KBrCl<sub>2</sub> [R-3m, No. 166] | vdW-DF2 | mean electron effective mass: 1.16 electron masses
NaAgHgGeSSe3 [P1] | PBEsol | mean electron effective mass: 0.10 electron masses